{"compound": "LiCO2Br", "space_group": "No. 59", "method": "r²SCAN+rVV10", "electron effective mass [m0]": 0.53}
{"compound": "CuY2O4", "space_group": "No. 139", "method": "DFT-r2SCAN", "electron effective mass [m0]": 0.87}